Computed values

monoclinic zirconia, Cl-for-O substitution adjacent to a Ge-for-Zr substitution (ClO–GeZr), charge 0, spin 1/2, on the O site with 3 Zr at a mean 2.09 Å, about C1 symmetry, nucleus: Zr with 6 O at 2.05 to 2.24 Å and 1 Cl at 2.44 Å, 4.57 Å from the atom with the most spin
functional: HSE06 hybrid DFT
remark: this charge is never the stable one
quadrupolar coupling constant of ⁹¹Zr: -14.8 MHz
EFG asymmetry parameter η: 0.88
Voronoi atomic spin population ρ: 0.023 electrons
s-orbital spin population in the atom's PAW sphere: 0.003 electrons
integrated p spin density inside the atomic PAW sphere: 0.001 electrons
d-projected spin magnetization within the atom's PAW sphere: 0.015 electrons

indium phosphide (InP) in #216, In PKA, bonded to 4 P, 144-atom cell at 0 K, kicked along [-1 -0.72 0.65], 11° from pointing at a bonded neighbour, on a line that passes 0.5 Å from the P atom 2.5 Å ahead, one trajectory after a recoil of 17.2 eV
functional: r²SCAN molecular dynamics
PKA displacement at t = 7.21 fs: 0.38 Å
PKA displacement at t = 11.57 fs: 0.61 Å
PKA displacement at t = 16.29 fs: 0.83 Å
PKA displacement at t = 23.48 fs: 1.10 Å
PKA displacement at t = 33.38 fs: 1.38 Å
PKA displacement at t = 50.12 fs: 1.80 Å

α-alumina, Zr-for-Al substitution adjacent to a Zr-for-Al substitution (ZrAl–ZrAl), charge +1, spin 1/2, about D3 symmetry, nucleus: Zr with 6 O at 2.02 to 2.16 Å, part of the defect and with the most spin, mean of 2 alike
functional: r²SCAN on HSE06 geometries
remark: hardly checked against measurements for such a metal; the orbital term is left out, and may be large; the isotropic part lacks core polarization; in a test radical the isotropic part was over 25% off the all-electron value
⁹¹Zr anisotropic hyperfine coupling constant b (A∥ = a + 2b): -7.77 MHz

solid Ti(C4H10Se)2Cl4 (C4H10Se has SMILES CC[Se]CC), molecular crystal, space group P21/c, 4 formula units per primitive cell
functional: r²SCAN+rVV10//rev-vdW-DF2
remark: the same calculation in rev-vdW-DF2 missed its lab check on differences between like compounds
enthalpy of sublimation at 298 K: 131.9 kJ mol⁻¹

OH-terminated anatase TiO2(001) (4.7 terminal OH nm⁻²), surface Ti atom (bonded to 6 O; 1.4 Å below the adsorbate-free surface's top heavy atom) beside intact adsorbed HfCl4, coverage 0.78 per nm²
functional: r²SCAN on r²SCAN+rVV10 geometries
remark: the real surface's full reconstruction is left out
Bader atomic charge q(Ti) in the electronic ground state: 2.31 e
Bader charge on Ti in the core-hole state, including the charge of the hole: 2.12 e

Mg at the Σ7 (111) twist grain boundary in fcc Cu, one solute atom per 1.16 nm²
functional: r2SCAN meta-GGA
remark: this method missed its lab check
minimum segregation energy over all sites, relative to a substitutional site in bulk Cu (negative if bound): -0.21 eV

silicon (Si), S on a lattice site adjacent to F at an interstitial site (S_{Si}–F_{i}), charge 0, spin 1/2, about Cs symmetry, nucleus: Si with 1 S at 2.31 Å and 3 Si at 2.33 to 2.36 Å, 3.96 Å from the atom with the most spin
functional: PBEsol on HSE06 geometries
remark: probably depends on the cell's size; sensitive to the k-mesh
Voronoi atomic spin population ρ: 0.048 electrons

aluminum nitride (AlN), Sc-for-Al substitution adjacent to an Y-for-Al substitution (ScAl–YAl), in its lowest form at each charge
functional: r2SCAN meta-GGA
remark: not checked against measurements
lowest principal elastic dipole moment at charge -1 and E_F = E_v (positive sign: defect expands the lattice): 20.5 eV
second-largest principal value of the elastic dipole tensor P_ij at q = -1 with the Fermi level at the valence band edge (positive sign for expansion): 32.9 eV
elastic dipole tensor, max. principal value (q = -1, E_F at VBM, > 0 for expansion): 35.7 eV

amorphous HfO2 with 6.7 F/nm², etch step *HfF4 + HF(g) → *HfF4-F + H (on 1 O), where F is shared with Hf (HF splitting its H-F bond), at a site where one Hf atom starts bonded to O at 1.96, O at 2.03, O at 2.03, F at 2.16, F at 2.18, F at 2.25, F at 2.43 Å, 1.19 nm² cell
functional: r²SCAN+rVV10
remark: one patch of a glass that a learned potential made; one site of one small amorphous model; the saddle covers only a later part of the step; the surface is metastable, as it has a lower form
ZPVE correction to the activation barrier from the adsorbed state: 0.05 eV
ZPE correction to the transition-state energy (vs. separated reactants): 0.11 eV

aluminum fluoride (AlF3), F PKA, α-AlF3 structure, bonded to 2 Al, 176-atom cell at 0 K, kicked along [-0.81 -0.19 1 0.1], 79° from pointing at a bonded neighbour, on a line that passes 0.8 Å from the F atom 3.3 Å ahead, one trajectory after a recoil of 35.7 eV
functional: r²SCAN molecular dynamics
potential energy increase ΔU with respect to the ideal lattice after 342.26 fs: 12.26 eV

an O vacancy with added 2 H near the interface of SiO2 on Si(001) (model 3), 5.6 Å into the amorphous SiO2 from interface 1
functional: HSE06 hybrid DFT
remark: one site in one model; a metastable level; the passivant doesn't stay bonded at the defect; includes a wider rearrangement of the stack; its rebonding leaves an atom further out short of a bond; the defect moves or rebonds away from this site; this method missed its lab check
defect level (+4/+3) above E_V of silicon: 0.57 eV

amorphous LaAlO3 network, reaction Al-O + HCl → Al-Cl + H-O of one molecule with one Al-O bond, at one 1.76 Å bond picked as typical, with the attacked Al bonded to 4 O, and the leaving O to 2 Al and 1 La at angles of 120° and 134° to the bond
functional: r²SCAN+rVV10
remark: a learned potential made the glass; other bonds change too; the molecule falls apart with no barrier; the attacked bond doesn't fully break
change in zero-point energy on reaction (from the free molecule and the empty glass): 0.17 eV

4H-silicon carbide, Sc-for-Si substitution adjacent to a vanadium-for-Si substitution, 4H polytype, charge -1, spin 1/2, on the quasi-cubic site of Si and the quasi-cubic site of Si, about C1 symmetry, nucleus: Si with 4 C at 1.83 to 1.91 Å, 3.09 Å from the atom with the most spin
functional: DD-PBE0 on HSE06 geometries
Voronoi atomic spin population ρ: 0.007 electrons

carbon substituted for silicon near the interface of SiO2 with the (1-100) face of 4H-SiC, 1.3 Å into the amorphous SiO2 from interface 1, at a site bonded to 4 O, Fermi level at the VBM of 4H-SiC, against graphite and Si
functional: HISS
remark: one site in one model; not checked against measurements
formation energy, charge state +1: 7.31 eV
formation energy, charge state 0: 7.17 eV

missing O atom with S added, near the boundary of amorphous HfO2 on amorphous In3GaZn2O8, 0.1 Å into the amorphous HfO2 from interface 1
functional: HSE06 hybrid DFT
remark: one site in one model; a metastable level; the glass itself may hold the carrier; the defect moves or rebonds away from this site; includes a wider rearrangement of the stack; its depth differs with its charge; this method missed its lab check
E(+5/+4) − E_V, with E_V of amorphous In3GaZn2O8: 0.43 eV

antipolar orthorhombic (Pbca) HfO2 with Y on 3.12% of the cation sites and H on 1.56% of the anion sites, stress-free, one quasi-random Hf31YO63H cell
functional: r²SCAN+rVV10
CN_eff(H): 3.0
average bond length of H: 2.143 Å

reaction SiH2I2* → SiHI2* + H* on Si-terminated NiSi2(111) precovered with 5.2 CH2CHCH2 per nm², 1.15 nm² cell
functional: r²SCAN+rVV10//rev-vdW-DF2
remark: the same calculation in rev-vdW-DF2 missed its lab check on clean surfaces' barriers; the layer has a lower arrangement that the search missed; the surface itself rearranges; the search may have missed a lower arrangement of the layer; the barrier may be too low, as DFT didn't follow the whole path
apparent activation energy relative to the gas-phase reactant: 0.66 eV

reaction MoH2Cp2* → MoH2(cyclo[CCHCHCHCH])(Cp)* + H* on Mo(321) precovered with 6.6 CO per nm², 1.67 nm² cell
functional: harmonic transition-state theory on r²SCAN+rVV10//rev-vdW-DF2
remark: the same calculation in rev-vdW-DF2 missed its lab check on clean surfaces' barriers; the barrier may be too low, as DFT didn't follow the whole path; DFT didn't follow the whole path; may be too fast, as any rise to the separated fragments isn't counted
log10 of the reactive sticking probability at 300 °C, assuming no blocking by the layer: 0.0

amorphous Si3N4 surface with 4.3 F/nm² and 4.3 NH/nm², etch step (*N)3SiF + Cl(g) → (*N)2SiClF + *N• (Cl• breaking the Si-N back bond, from the Si side), at a site with one Si that starts bonded to F at 1.58, N at 1.73, N at 1.77 and N at 1.80 Å, whose 1.80 Å bond breaks, 1.16 nm² cell
functional: transition-state theory on RPBE//r²SCAN+rVV10
remark: r2SCAN+rVV10 missed its lab check on barriers; a barrierless path may exist; a lower path may exist; for an etchant aimed at that atom, though a free one may go elsewhere; its edge-sharing tetrahedra may be unusually reactive; one patch of a glass that a learned potential made; one site of one small amorphous model; semilocal DFT tends to lower or remove radicals' barriers; the surface is metastable, as it has a lower form
log10(k/s⁻¹) for barrier crossing from the adsorbed state at 25 °C: 8.4

hydrogenated amorphous silicon-carbon alloy (a-SiC:H) with 42 at.% H (model composition Si40C44H60), reaction Si-H + HBr → Si-Br + H2 of one molecule with one Si-H bond, at one 1.49 Å bond picked for a low transition state, with the attacked Si bonded to 1 H and 3 C, and the leaving H to 1 Si
functional: PBE0-D3(BJ) on r²SCAN+rVV10 geometries
remark: the glass is a bond-switching model
calculated zone-centre energy gap of the cell prior to the molecule's arrival: 4.32 eV
calculated E_g (supercell, Γ, pre-reaction complex): 4.34 eV
calculated Γ-point band gap of the cell at the transition state: 4.03 eV
calculated E_g (supercell, Γ, product state): 4.31 eV

(100) germanium with a 2×1 dimer reconstruction and every dimer atom singly H-terminated, etch step (*Ge)2(*GeH)Ge• + CHF3(g) → (*Ge)2(*GeH)GeF + CHF2(g) (the dangling bond taking F from CHF3), 1.28 nm² cell
functional: HSE06-D3(BJ)//r²SCAN+rVV10
remark: its k-points omit Γ, so the gap may be too wide
calculated electronic gap of the starting thin slab model, counting surface states: 1.09 eV
E_HOMO (slab, before reaction, vs. vacuum): -5.11 eV
slab conduction band minimum (CBM) including surface states, relative to vacuum, before reaction: -4.02 eV
calculated transition-state bandgap of the thin slab with surface states: 0.94 eV
calculated thin-slab band gap including surface states after the reaction step and removal of any gaseous product: 1.75 eV
E_HOMO of the reacted slab (E_vac = 0, any gas product removed): -5.42 eV

reaction Ir(C2H4)2(acac)* → Ir(C2H4)2* + acac* on Ir(211) precovered with 7.7 NH per nm², 1.82 nm² cell, acac: acetylacetonate
functional: optB88-vdW//rev-vdW-DF2
remark: the same calculation in rev-vdW-DF2 missed its lab check on clean surfaces' barriers; the barrier may be far too high, as the path may not begin at the reactant's lowest pose; DFT didn't follow the whole path
activation energy from the adsorbed reactant: 1.21 eV
apparent activation energy relative to the gas-phase reactant: -0.47 eV

C in Fd-3m, Be on C's site next to interstitial H, charge 0, spin 1/2, about Cs symmetry, nucleus: C with 1 H at 1.10 Å, 3 C at 1.52 to 1.54 Å and 1 Be at 1.87 Å, 2.75 Å from the atom with the most spin
functional: r²SCAN on HSE06 geometries
remark: probably depends on the cell's size
Voronoi atomic spin population ρ: 0.029 electrons

[Hf(HPO4)(OH)(H2O)4]⁺ in aqueous solution, pentagonal bipyramidal, singlet, ligand bound by 2 phosphoryl O, protonated at phosphoryl O; ligand, in any protonation state: phosphate
functional: ωB97M-V/SMD//B3LYP-D4 with no outer waters
IAO net charge q(Hf): 1.73 e
q_IAO(HPO4 ligand): -1.27 e
net charge of the coordinated OH group in the intrinsic atomic orbital basis: -0.35 e
average intrinsic atomic orbital (IAO) charge per coordinated water molecule: 0.22 e
most positive H atomic charge (IAO): 0.450 e

decomposition of adsorbed CH3C to adsorbed CH3 and adsorbed atomic carbon on Al-terminated Ni2Al3(10-11)
functional: r²SCAN+rVV10//rev-vdW-DF2
remark: the same calculation in rev-vdW-DF2 missed its lab check
activation energy from the adsorbed reactant: 1.78 eV

zirconium silicate (ZrSiO4) in #141, O vacancy defect adjacent to an O vacancy defect (VO–VO), charge +1, spin 1/2, about C2v symmetry, nucleus: Zr with 7 O at 2.05 to 2.25 Å, 3.7 Å from the atom with the most spin, mean of 2 alike
functional: DD-PBE0 on HSE06 geometries
remark: hardly checked against measurements for such a metal; much of the isotropic part may be the PAW potential's error; the isotropic part is numerically unsure by about 3 MHz; the orbital term is left out, and may be large; the isotropic part lacks core polarization
a_iso(⁹¹Zr): -14.2 MHz

HZO (HfZrO4) in #7, O vacancy defect adjacent to a Zr vacancy defect (VO–VZr), on the O site with 2 Hf + 2 Zr neighbours at a mean 2.19 Å, net spin 0 μB at charge +2 and 1 μB at charge +1, in a metastable form at charge +1
functional: DD-r²SCAN
remark: a lower electronic state was found; one vibration describes it poorly; the carrier changes its orbital on the way; from an extrapolated curve; such barriers missed their lab check, and real ones can be far lower
electron capture barrier E_b (classical, CCD, initial charge state q = +2): 0.00 eV

hafnium disulfide (HfS2) in #164, 1T polytype, in tension along [0001], other stresses relaxed
functional: r²SCAN+rVV10
remark: not checked against measurements
engineering strain at the peak of the tensile stress–strain curve: 10 %

amorphous 1:3:6 indium-gallium-zinc oxide, Zn atom (bonded to 4 O; 3.47 Å from the defect) at interstitial H (charge -1; as a hydroxyl; nearest metals Ga at 2.5 Å, Zn at 2.7 Å, Ga at 2.8 Å, Zn at 2.9 Å and In at 2.9 Å)
functional: r2SCAN meta-GGA
remark: not checked against measurements; a learned potential made the glass; metals trap two of the electrons, and in HSE06 such forms are almost never as stable as charge +1; includes a lasting rearrangement of the glass; without the cell's charged background, about 0.2 eV higher per unit of positive charge; with the core hole its sign may differ
Zn 1s BE shift (initial state only) vs. mean Zn BE of the defect-free film: 0.18 eV
Zn 1s binding energy shift in the initial-state approximation, relative to the same atom without the defect: -0.08 eV

gaseous CuEt, name: ethylcopper
functional: G0W0@ωB97X-D3(BJ)//ωB97X-D3(BJ)
remark: not checked against measurements
E_B of occupied level 1 (numbered from the HOMO, degenerate levels grouped): 8.2 eV
E_B of occupied level 2 (numbered from the HOMO, degenerate levels grouped): 9.8 eV
E_B of occupied level 3 (numbered from the HOMO, degenerate levels grouped): 10.3 eV
E_B of occupied level 4 (numbered from the HOMO, degenerate levels grouped): 12.1 eV
E_B of occupied level 5 (numbered from the HOMO, degenerate levels grouped): 12.5 eV
E_B of occupied level 6 (numbered from the HOMO, degenerate levels grouped): 14.0 eV

amorphous Ta2O5 surface at a coverage of 4.7 OH per nm², N atom (in C8H19N2Ta; bonded to 2 C and Ta) of the adsorbed product of the step O-H* + O-Ta(NtBu)(NEt2)2* → (O)2Ta(NtBu)(NEt2)* + HNEt2 (earlier: Ta(NtBu)(NEt2)3 binds at O-H and loses NEt2 as HNEt2), coverage 0.79 per nm²
functional: r²SCAN ΔSCF on r²SCAN+rVV10 geometries
remark: not checked against measurements; one small patch, and a learned potential made the glass; the surface is metastable, as it has a lower form; the product may have lower forms
core-level N 1s binding-energy shift relative to N bonded to 2 C and Ta in gaseous Ta(NtBu)(NEt2)3: -0.41 eV
initial-state part of the N 1s shift (relative to N bonded to 2 C and Ta in gaseous Ta(NtBu)(NEt2)3): 0.52 eV
final-state (screening) part of the N 1s shift (relative to N bonded to 2 C and Ta in gaseous Ta(NtBu)(NEt2)3): -0.93 eV

Si0.5Ge0.5(100)-2×1 capped with one F per dimer atom, etch step (*Ge)(*GeF)(*Si)SiF + F(g) → (*GeF)(*Si)SiF2 + *Ge• (F• breaking the Si-Ge back bond, from the Si side), at a site where one Si atom starts bonded to F at 1.59, Si at 2.36, Ge at 2.39, Ge at 2.47 Å, 1.22 nm² cell
functional: r²SCAN+rVV10
remark: this method missed its lab check on barriers; no saddle was found; one random arrangement of the alloy; semilocal DFT tends to lower or remove radicals' barriers
transition-state energy relative to the initial state of the path: 0.00 eV